Calculated properties

## splitting of surface-bound CH3CH(CH3)OH into surface-bound CH3C(CH3)OH and one H adatom on Ru(0001) with C6H5C2H5 preadsorbed at an areal density of 1.3 nm⁻², 1.59 nm² cell, PhEt: ethylbenzene
RPBE//rev-vdW-DF2 results
remark: the clean surface's cell may differ in width
change in transition-state energy from the clean surface, with both energies relative to the gas: 0.16 eV

## step MoBr4* + Al* → MoBr3* + AlBr* on Mo(110) with a preadsorbed Al coverage of 14.3 nm⁻², 1.12 nm² cell
RPBE//rev-vdW-DF2 results
remark: the clean surface was searched harder than the layer
change in transition-state energy from the clean surface, with both energies relative to the gas: 2.30 eV

## the reaction H2O2* → OOH* + H* on Rh(111) precovered with 11.9 O per nm², 1.01 nm² cell
rev-vdW-DF2 results
remark: this method missed its lab check on clean surfaces' barriers; the clean surface's value is doubtful
change in transition-state energy from the clean surface, with both energies relative to the gas: 0.66 eV